Q: What does PBEsol give for an atomic I adsorbate on the (111)-oriented surface of Cu (Fm-3m) (vicinal (332) face without reconstruction, 11.7 Å terraces separated by close-packed B ledges (triangular microfacets), one I per 7.6 Å of ledge, occupying an fcc hollow at the centre of the terrace and bonding to 3 terrace Cu) (remark: not checked against measurements)?
A: The ΔE vs. lowest-energy terrace site is 0.01 eV.